First-principles data

Task: estimate the Boltzmann equation in r2SCAN result for rutile HfO2 (temperature: 300).
Answer: average κL at room temperature (BTE, r2SCAN) 26.40 W m⁻¹ K⁻¹, lattice thermal conductivity along the least conductive direction at room temperature (BTE, r2SCAN) 22.38 W m⁻¹ K⁻¹, highest-to-lowest directional ratio of lattice thermal conductivity κl at room temperature obtained by solving the BTE with r2SCAN force constants 1.54, mean relative spectral width of the phonon modes at room temperature from Boltzmann transport theory at the r²SCAN level 1.42 % and proportion of κL due to wave-like phonon tunnelling at room temperature (Boltzmann equation, r2SCAN) 0.80 %
When HfO2 (phase not stated) is measured, the thermal conductivity is 1.73 W/(m K) (ceramic).

Task: estimate the Boltzmann equation in r2SCAN result for monoclinic In4S3 in C2/m, No. 12 (temperature: 300).
Answer: average κL at room temperature (BTE, r2SCAN) 0.56 W m⁻¹ K⁻¹, lattice thermal conductivity along the least conductive direction at room temperature (BTE, r2SCAN) 0.36 W m⁻¹ K⁻¹, highest-to-lowest directional ratio of lattice thermal conductivity κl at room temperature obtained by solving the BTE with r2SCAN force constants 2.54, mean relative spectral width of the phonon modes at room temperature from Boltzmann transport theory at the r²SCAN level 4.86 % and proportion of κL due to wave-like phonon tunnelling at room temperature (Boltzmann equation, r2SCAN) 29.97 %

Task: estimate the Boltzmann equation in r2SCAN+rVV10 result for AlVO4 in R-3 (temperature: 300).
Answer: average κL at room temperature (BTE, r2SCAN) 10.65 W m⁻¹ K⁻¹, lattice thermal conductivity along the least conductive direction at room temperature (dispersion-corrected r2SCAN) 3.51 W m⁻¹ K⁻¹, highest-to-lowest directional ratio of lattice thermal conductivity κl at room temperature obtained by solving the BTE with r2SCAN force constants 4.05, mean relative phonon linewidth at room temperature (dispersion-corrected r2SCAN) 1.1 % and proportion of κL due to wave-like phonon tunnelling at room temperature (Boltzmann equation, r2SCAN) 2.72 %

Task: estimate the Boltzmann equation in r2SCAN result for pyrochlore Y2Ge2O7 in Fd-3m (temperature: 300).
Answer: average κL at room temperature (BTE, r2SCAN) 7.62 W m⁻¹ K⁻¹, lattice thermal conductivity along the least conductive direction at room temperature (BTE, r2SCAN) 7.62 W m⁻¹ K⁻¹, highest-to-lowest directional ratio of lattice thermal conductivity κl at room temperature obtained by solving the BTE with r2SCAN force constants 1.00, mean relative spectral width of the phonon modes at room temperature from Boltzmann transport theory at the r²SCAN level 2.30 % and proportion of κL due to wave-like phonon tunnelling at room temperature (Boltzmann equation, r2SCAN) 7.70 %

Task: estimate the Boltzmann equation in r2SCAN+rVV10 result for K4Sr28Sn11Bi28 in P23 (temperature: 300).
Answer: average κL at room temperature (BTE, r2SCAN) 0.29 W m⁻¹ K⁻¹, lattice thermal conductivity along the least conductive direction at room temperature (BTE, r2SCAN) 0.29 W m⁻¹ K⁻¹, highest-to-lowest directional ratio of lattice thermal conductivity κl at room temperature obtained by solving the BTE with r2SCAN force constants 1.00, mean relative phonon linewidth at room temperature (dispersion-corrected r2SCAN) 4.4 % and wave-like tunneling fraction of the lattice thermal conductivity at room temperature from r2SCAN with van der Waals corrections 49 %

Task: estimate the Boltzmann equation in r2SCAN result for rutile SnO2 in P42/mnm (temperature: 300).
Answer: average κL at room temperature (BTE, r2SCAN) 46.13 W m⁻¹ K⁻¹, lattice thermal conductivity along the least conductive direction at room temperature (r2SCAN) 39.26 W m⁻¹ K⁻¹, κL,max/κL,min (r2SCAN, 300 K) 1.5, mean phonon Γ/ω (r2SCAN, 300 K) 0.7 % and proportion of κL due to wave-like phonon tunnelling at room temperature (Boltzmann equation, r2SCAN) 0.00 %
In experiments on it, the thermal conductivity is 30.3 W/(m K) (ceramic, 311 K, 98% SnO2, bulk density 6.62 g/cm3).

Q: What does Boltzmann equation in r2SCAN+rVV10 give for rhombohedral Bi2GaAsTe6 in R3, No. 146 (temperature: 300)?
A: The average κL at room temperature (BTE, r2SCAN) is 1.51 W m⁻¹ K⁻¹, the lattice thermal conductivity along the least conductive direction at room temperature (BTE, r2SCAN) is 0.60 W m⁻¹ K⁻¹, the highest-to-lowest directional ratio of lattice thermal conductivity κl at room temperature obtained by solving the BTE with r2SCAN force constants is 3.27, the mean relative spectral width of the phonon modes at room temperature from Boltzmann transport theory at the r²SCAN level is 1.72 % and the proportion of κL due to wave-like phonon tunnelling at room temperature (Boltzmann equation, r2SCAN) is 4.08 %.

Task: estimate the Boltzmann equation in r2SCAN result for Al6As4O15 in P-1 (temperature: 300).
Answer: average κL at room temperature (BTE, r2SCAN) 13.64 W m⁻¹ K⁻¹, lattice thermal conductivity along the least conductive direction at room temperature (r2SCAN) 4.23 W m⁻¹ K⁻¹, κL,max/κL,min (r2SCAN, 300 K) 4.9, mean phonon Γ/ω (r2SCAN, 300 K) 1.2 % and proportion of κL due to wave-like phonon tunnelling at room temperature (Boltzmann equation, r2SCAN) 3.01 %

Q: What does Boltzmann equation in r2SCAN+rVV10 give for Na2AuAs in Cmcm (temperature: 300)?
A: The average κL at room temperature (BTE, r2SCAN) is 1.43 W m⁻¹ K⁻¹, the lattice thermal conductivity along the least conductive direction at room temperature (BTE, r2SCAN) is 1.22 W m⁻¹ K⁻¹, the highest-to-lowest directional ratio of lattice thermal conductivity κl at room temperature obtained by solving the BTE with r2SCAN force constants is 1.46, the mean relative spectral width of the phonon modes at room temperature from Boltzmann transport theory at the r²SCAN level is 4.42 % and the proportion of κL due to wave-like phonon tunnelling at room temperature (Boltzmann equation, r2SCAN) is 10.12 %.

Q: What does Boltzmann equation in r2SCAN give for YSi3O2 in P-3m1 (temperature: 300)?
A: The average κL at room temperature (BTE, r2SCAN) is 10.23 W m⁻¹ K⁻¹, the lattice thermal conductivity along the least conductive direction at room temperature (r2SCAN) is 4.99 W m⁻¹ K⁻¹, the κL,max/κL,min (r2SCAN, 300 K) is 2.6, the mean phonon Γ/ω (r2SCAN, 300 K) is 1.5 % and the proportion of κL due to wave-like phonon tunnelling at room temperature (Boltzmann equation, r2SCAN) is 2.67 %.

Q: What does Boltzmann equation in r2SCAN give for tetragonal ordered In0.25Al0.75Sb in I-42m, No. 121 (temperature: 300)?
A: The average κL at room temperature (BTE, r2SCAN) is 20.08 W m⁻¹ K⁻¹, the lattice thermal conductivity along the least conductive direction at room temperature (BTE, r2SCAN) is 18.58 W m⁻¹ K⁻¹, the highest-to-lowest directional ratio of lattice thermal conductivity κl at room temperature obtained by solving the BTE with r2SCAN force constants is 1.12, the mean relative spectral width of the phonon modes at room temperature from Boltzmann transport theory at the r²SCAN level is 0.33 % and the proportion of κL due to wave-like phonon tunnelling at room temperature (Boltzmann equation, r2SCAN) is 0.31 %.

Q: What does Boltzmann equation in r2SCAN give for tetragonal GaSbO4 in I4_1md, No. 109 (temperature: 300)?
A: The average κL at room temperature (BTE, r2SCAN) is 25.07 W m⁻¹ K⁻¹, the lattice thermal conductivity along the least conductive direction at room temperature (BTE, r2SCAN) is 23.46 W m⁻¹ K⁻¹, the highest-to-lowest directional ratio of lattice thermal conductivity κl at room temperature obtained by solving the BTE with r2SCAN force constants is 1.21, the mean relative spectral width of the phonon modes at room temperature from Boltzmann transport theory at the r²SCAN level is 1.03 % and the proportion of κL due to wave-like phonon tunnelling at room temperature (Boltzmann equation, r2SCAN) is 2.23 %.

Task: estimate the Boltzmann equation in r2SCAN result for monoclinic Al2SnO5 in C2/c, No. 15 (temperature: 300, grain: 20).
Answer: average κL at room temperature (BTE, r2SCAN) 12.87 W m⁻¹ K⁻¹, lattice thermal conductivity along the least conductive direction at room temperature (BTE, r2SCAN) 12.01 W m⁻¹ K⁻¹, highest-to-lowest directional ratio of lattice thermal conductivity κl at room temperature obtained by solving the BTE with r2SCAN force constants 1.19, mean relative spectral width of the phonon modes at room temperature from Boltzmann transport theory at the r²SCAN level 1.29 %, proportion of κL due to wave-like phonon tunnelling at room temperature (Boltzmann equation, r2SCAN) 4.13 % and r2SCAN orientationally averaged lattice thermal conductivity κ_lat for 20 nm grains at room temperature 4.7 W m⁻¹ K⁻¹

Q: What does Boltzmann equation in r2SCAN give for tetragonal ScSbO4 in I4_1md, No. 109 (temperature: 300)?
A: The average κL at room temperature (BTE, r2SCAN) is 19.64 W m⁻¹ K⁻¹, the lattice thermal conductivity along the least conductive direction at room temperature (BTE, r2SCAN) is 18.42 W m⁻¹ K⁻¹, the highest-to-lowest directional ratio of lattice thermal conductivity κl at room temperature obtained by solving the BTE with r2SCAN force constants is 1.20, the mean relative spectral width of the phonon modes at room temperature from Boltzmann transport theory at the r²SCAN level is 1.09 % and the proportion of κL due to wave-like phonon tunnelling at room temperature (Boltzmann equation, r2SCAN) is 2.04 %.

Task: estimate the Boltzmann equation in r2SCAN+rVV10 result for orthorhombic ordered Rb0.5Na0.5AlBiSb3 in Pmn2_1, No. 31 (temperature: 300).
Answer: average κL at room temperature (BTE, r2SCAN) 0.78 W m⁻¹ K⁻¹, lattice thermal conductivity along the least conductive direction at room temperature (BTE, r2SCAN) 0.41 W m⁻¹ K⁻¹, highest-to-lowest directional ratio of lattice thermal conductivity κl at room temperature obtained by solving the BTE with r2SCAN force constants 3.66, mean relative spectral width of the phonon modes at room temperature from Boltzmann transport theory at the r²SCAN level 3.22 % and proportion of κL due to wave-like phonon tunnelling at room temperature (Boltzmann equation, r2SCAN) 11.01 %

Task: estimate the Boltzmann equation in r2SCAN+rVV10 result for BaSe2 in C2/c (temperature: 300).
Answer: average κL at room temperature (BTE, r2SCAN) 1.82 W m⁻¹ K⁻¹, lattice thermal conductivity along the least conductive direction at room temperature (BTE, r2SCAN) 1.50 W m⁻¹ K⁻¹, highest-to-lowest directional ratio of lattice thermal conductivity κl at room temperature obtained by solving the BTE with r2SCAN force constants 1.48, mean relative spectral width of the phonon modes at room temperature from Boltzmann transport theory at the r²SCAN level 2.84 % and proportion of κL due to wave-like phonon tunnelling at room temperature (Boltzmann equation, r2SCAN) 6.09 %

Q: What does Boltzmann equation in r2SCAN give for trigonal NaZnGa3As2Se2 in P3m1, No. 156 (temperature: 300)?
A: The average κL at room temperature (BTE, r2SCAN) is 4.01 W m⁻¹ K⁻¹, the lattice thermal conductivity along the least conductive direction at room temperature (r2SCAN) is 1.36 W m⁻¹ K⁻¹, the κL,max/κL,min (r2SCAN, 300 K) is 3.9, the mean phonon Γ/ω (r2SCAN, 300 K) is 1.4 % and the proportion of κL due to wave-like phonon tunnelling at room temperature (Boltzmann equation, r2SCAN) is 2.91 %.

Task: estimate the Boltzmann equation in r2SCAN+rVV10 result for tetragonal CdIn2SnP4 in I-42m, No. 121 (temperature: 300).
Answer: average κL at room temperature (BTE, r2SCAN) 26.45 W m⁻¹ K⁻¹, lattice thermal conductivity along the least conductive direction at room temperature (BTE, r2SCAN) 26.18 W m⁻¹ K⁻¹, highest-to-lowest directional ratio of lattice thermal conductivity κl at room temperature obtained by solving the BTE with r2SCAN force constants 1.02, mean relative phonon linewidth at room temperature (dispersion-corrected r2SCAN) 0.4 % and proportion of κL due to wave-like phonon tunnelling at room temperature (Boltzmann equation, r2SCAN) 0.32 %

Task: estimate the Boltzmann equation in r2SCAN+rVV10 result for K2HgZn2SnTe6 in C2/c (temperature: 300).
Answer: average κL at room temperature (BTE, r2SCAN) 0.28 W m⁻¹ K⁻¹, lattice thermal conductivity along the least conductive direction at room temperature (BTE, r2SCAN) 0.21 W m⁻¹ K⁻¹, highest-to-lowest directional ratio of lattice thermal conductivity κl at room temperature obtained by solving the BTE with r2SCAN force constants 1.60, mean relative phonon linewidth at room temperature (dispersion-corrected r2SCAN) 6.5 % and wave-like tunneling fraction of the lattice thermal conductivity at room temperature from r2SCAN with van der Waals corrections 52 %

Q: What does Boltzmann equation in r2SCAN+rVV10 give for orthorhombic ordered K0.5Na0.5GaSb4 in Pmn2_1, No. 31 (temperature: 300)?
A: The average κL at room temperature (BTE, r2SCAN) is 0.79 W m⁻¹ K⁻¹, the lattice thermal conductivity along the least conductive direction at room temperature (BTE, r2SCAN) is 0.37 W m⁻¹ K⁻¹, the highest-to-lowest directional ratio of lattice thermal conductivity κl at room temperature obtained by solving the BTE with r2SCAN force constants is 4.33, the mean relative spectral width of the phonon modes at room temperature from Boltzmann transport theory at the r²SCAN level is 3.26 % and the proportion of κL due to wave-like phonon tunnelling at room temperature (Boltzmann equation, r2SCAN) is 13.62 %.

Task: estimate the Boltzmann equation in r2SCAN result for orthorhombic MnGeO4 in Cmmm, No. 65 (temperature: 300) (remark: without scattering by spins).
Answer: average κL at room temperature (BTE, r2SCAN) 45.65 W m⁻¹ K⁻¹, lattice thermal conductivity along the least conductive direction at room temperature (BTE, r2SCAN) 32.59 W m⁻¹ K⁻¹ and highest-to-lowest directional ratio of lattice thermal conductivity κl at room temperature obtained by solving the BTE with r2SCAN force constants 2.01

Q: What does Boltzmann equation in r2SCAN+rVV10 give for tetragonal ordered In0.5Al0.5Sb in I-42d, No. 122 (temperature: 300)?
A: The average κL at room temperature (BTE, r2SCAN) is 14.58 W m⁻¹ K⁻¹, the lattice thermal conductivity along the least conductive direction at room temperature (BTE, r2SCAN) is 13.61 W m⁻¹ K⁻¹, the highest-to-lowest directional ratio of lattice thermal conductivity κl at room temperature obtained by solving the BTE with r2SCAN force constants is 1.11, the mean relative spectral width of the phonon modes at room temperature from Boltzmann transport theory at the r²SCAN level is 0.59 % and the proportion of κL due to wave-like phonon tunnelling at room temperature (Boltzmann equation, r2SCAN) is 0.70 %.

Task: estimate the Boltzmann equation in r2SCAN result for tetragonal AcCdPO in P4/nmm, No. 129 (temperature: 300).
Answer: average κL at room temperature (BTE, r2SCAN) 6.52 W m⁻¹ K⁻¹, lattice thermal conductivity along the least conductive direction at room temperature (r2SCAN) 2.65 W m⁻¹ K⁻¹, κL,max/κL,min (r2SCAN, 300 K) 3.2, mean phonon Γ/ω (r2SCAN, 300 K) 1.6 % and proportion of κL due to wave-like phonon tunnelling at room temperature (Boltzmann equation, r2SCAN) 1.49 %

Task: estimate the Boltzmann equation in r2SCAN result for orthorhombic BeSiO3 in Ibam, No. 72 (temperature: 300).
Answer: average κL at room temperature (BTE, r2SCAN) 31.49 W m⁻¹ K⁻¹, lattice thermal conductivity along the least conductive direction at room temperature (r2SCAN) 25.9 W m⁻¹ K⁻¹, highest-to-lowest directional ratio of lattice thermal conductivity κl at room temperature obtained by solving the BTE with r2SCAN force constants 1.48, mean relative spectral width of the phonon modes at room temperature from Boltzmann transport theory at the r²SCAN level 0.81 % and proportion of κL due to wave-like phonon tunnelling at room temperature (Boltzmann equation, r2SCAN) 1.56 %